Calculated properties

SnF<sub>4</sub>(001) surface, reaction Sn* + 4 F* + 4 HNMe2(g) → Sn vacancy + Sn(NMe2)4(g) + 4 HF(g) at a top Sn atom (originally bonded to 6 F), 1.65 nm² cell / RPBE//r2SCAN+rVV10 (remark: r2SCAN+rVV10 missed its lab check on which materials etch) / energy of the overall reaction per atom removed: 4.42 eV
the reaction Rh(CH2CHCHCH2)(Cp)* → Rh(CH2CHCCH2)(Cp)* + H* on Rh(211) precovered with 7.9 O per nm², 1.78 nm² cell / RPBE//rev-vdW-DF2 (remark: the surface itself rearranges; the layer rearranges into a higher form than its reference, and a lower one may exist; the reactant is unbound in this method, so this means little) / activation energy (E<sub>a</sub>) relative to the adsorbed reactant state: 0.68 eV
amorphous In-Zn-O with In:Zn = 1:1, In atom (bonded to 5 O; 3.48 Å from the defect) at interstitial H (charge -1; as a hydroxyl; nearest metals Zn at 2.3 Å, In at 2.5 Å, Zn at 2.5 Å, Zn at 2.7 Å and In at 3.0 Å) / HSE06 on r2SCAN geometries (remark: such values missed their lab check, which had only other elements; a learned potential made the glass; it may ionize in a larger cell; metals trap two of the electrons, and in HSE06 such forms are almost never as stable as charge +1; includes a lasting rearrangement of the glass) / ¹¹⁵In NMR quadrupolar coupling parameter C_Q: -308 MHz
amorphous Ga-Zn-O with Ga:Zn = 1:5, Zn atom (bonded to 4 O at 1.96 to 2.01 Å), defect-free, quenched sample 3 / LAK on r2SCAN geometries (remark: such values missed their lab check; a learned potential made the glass; the sign means little, as η is near 1) / C_Q(⁶⁷Zn): 7.8 MHz
substitutional H at the O site in an amorphous ZrO<sub>2</sub> stack between TiN(001) electrodes with 5.2 extra O/nm², 1.9 Å from the electrode's outer plane at interface 1, at a site bonded to 1 Ti + 2 Zr, 8.6×10¹³ per cm² / GGA-PBEsol (remark: one site in one model; includes a wider rearrangement of the stack; not checked against measurements) / formation energy at the Fermi energy of the electrode, using H<sub>2</sub> and O<sub>2</sub> molecules as chemical potential references: 4.14 eV
bare Cu<sub>2</sub>O(111) surface, Si atom (in ClH2Si; bonded to 2 H and Cl, and to O of the surface) of reacted SiH2Cl2 (split into ClH2Si (on Cu and O) and Cl (on Cu)), coverage 0.81 per nm² / r2SCAN on r2SCAN+rVV10 geometries (remark: another termination may be more stable; the surface is metastable, as it has a lower form; includes a rearrangement of the slab; other products may be lower; less sure, as electrons probably drifted into a level that the hole pulls down) / Bader charge on Si in the core-hole state, including the charge of the hole: 2.13 e / number of electrons gained by the adsorbate on core-hole formation from Bader analysis, which overestimates the charge transfer: 0.45
N* on clean β-Si<sub>3</sub>N<sub>4</sub>(10-10), coverage 0.76 per nm² / RPBE-D3//r2SCAN+rVV10 (remark: not checked against measurements; a bond of the surface opens) / ΔE<sub>ads</sub> (negative means binding): -4.30 eV / E<sub>ad</sub> referenced to 0.5 N<sub>2</sub>: 0.76 eV
amorphous InGaZnO4 with 6.9 OH per nm², loss peak (mostly the O-H stretch of OH bonded to two Zn) in the infrared difference spectrum (after less before, reacting groups only, field normal to the surface, 20 cm-1 line width) of the step O-H* + MoO2Cl2 → O-MoO2Cl* + HCl, 1.2 nm² cell / r2SCAN+rVV10 (remark: such values missed their lab check in r2SCAN+rVV10; one small patch, and a learned potential made the glass; the product may have lower forms) / band position (harmonic approximation): 3766 cm^-1
the reaction 2 MoOCl4(g) + 4 SiH3Cl(g) → MoSi2(s) + MoO2Cl2(g) + 2 SiCl2(g) + 3 Cl2(g) + 6 H2(g) / CCSD(T) with measured sublimation enthalpies and rev-vdW-DF2's formation energy of the solid / ΔH_298K for the reaction: 5.76 eV
adsorbate-free Ir(111) surface, ordered monolayer of the carboxylic acid C7HF5O2 (R-COOH → RCOO* + ½ H2, R = pentafluorophenyl) / r2SCAN+rVV10 on rev-vdW-DF2 geometries (remark: this kind of calculation missed its lab check) / surface coverage that minimizes the energy per molecule (out of 2.62, 3.14 and 3.93): 3.93 molecules/nm²
fluorinated (-111) facet of m-HfO<sub>2</sub> carrying 18.3 F per nm², one impact of a neutral 25 eV Ne atom, incident along the normal, aimed at a point 0.1 Å from the highest Hf atom, on a line that passes 0.54 Å from F 1.8 Å above the top and 0.10 Å from Hf at the top, slab at 0 K, depths below the host's highest atom, negative above it / r2SCAN molecular dynamics (remark: one trajectory, not a mean) / lattice kinetic energy of the slab at time 0.8 fs: 0.00 eV / lattice kinetic energy of the slab at time 5 fs: 0.00 eV / lattice kinetic energy of the slab at time 9.3 fs: 0.17 eV / lattice kinetic energy of the slab at time 13.5 fs: 5.98 eV / lattice kinetic energy of the slab at time 16 fs: 12.35 eV / lattice kinetic energy of the slab at time 24.8 fs: 13.72 eV
monoclinic O<sub>2</sub>Zr, germanium substituting for zirconium paired with niobium substituting for zirconium, charge 0, spin 1/2, about C1 symmetry, nucleus: Zr with 7 O at 2.05 to 2.28 Å, 3.65 Å from the atom with the most spin / r2SCAN on HSE06 geometries (remark: this charge is never the stable one) / Voronoi spin population of the atom: 0.013 electrons
breaking of the Ta-O bond in a cluster model of Ta<sub>2</sub>O<sub>5</sub>, TaO(OH)<sub>2</sub>-OTaO(OH)<sub>2</sub>, on reaction with HF<sub>2</sub>⁻ in the aqueous phase, 4 further explicit waters, etchant at 1 mol/L, a path on which the metal first binds the new group / LC-ωPBE-D3(BJ)/SMD//B3LYP-D4 (remark: this method missed its lab check; includes the metal's uptake of water; the metal may hold too few waters; forms with a further bridge, which can be much lower, were left out) / Gibbs free energy of the reactant complex relative to the separated reactants at 25 °C: -102.1 kJ mol⁻¹ / relative Gibbs energy of TS1 (Ta-F formation, 25 °C, separated reactants taken as zero): -65.6 kJ mol⁻¹ / G(first intermediate) − G(separated reactants) at 25 °C (intermediate with the bond intact and a new non-water group on the metal): -134.7 kJ mol⁻¹ / free energy of intermediate 2, with the bond unbroken and a new non-aqua ligand on the metal centre, relative to the isolated reactants at 25 °C: -158.2 kJ mol⁻¹ / ΔG‡ of TS3 (step with 2 H transfers) with respect to the separated reactants at 25 °C: -113.4 kJ mol⁻¹ / free energy of intermediate 3 with respect to the isolated reactants at 25 °C (bond not yet cleaved, metal bearing a new group other than water): -138.4 kJ mol⁻¹
MgO, iron interstitial, charge +3, 5 unpaired electrons, no free-carrier scattering, 1e20 defects/cm³ / r2SCAN + T-matrix and Boltzmann transport (remark: this method missed its lab check on dopants that give free carriers; the defect's scattering is probably a little low; leaves out scattering by the defect's spin or reorientation) / phonon thermal conductivity degradation (T = 300 K): 45 % / extra thermal resistivity at room temperature: 15 m K/kW
2H-MoS2 [P63/mmc], Nb on Mo's site next to O on S's site, 2H polytype, at the measured lattice, charge -1, atom: Nb with 1 O at 2.08 Å and 5 S at 2.44 to 2.45 Å, part of the defect / HSE06 ΔSCF on r2SCAN geometries (remark: such values missed their lab check, which had only other elements) / Nb 3d core-level shift with respect to Nb_Mo in the -1 charge state: 0.26 eV
an O vacancy with added N near the interface of HfO2 on GaN(0001), 0.8 Å into the amorphous HfO2 from interface 1, the Ga face, (0001), of GaN against HfO2 / HSE06 hybrid DFT (remark: one site in one model) / net spin magnetic moment in charge state +2: 1 μ_B / nearest-neighbour distance of the N atom (N–O), q = +2: 1.316 Å / IAO-based partial atomic charge on N at total charge +2: -0.37 e / peak single-atom spin from Hirshfeld population analysis, on N, in the +2 charge state: 0.44 μ_B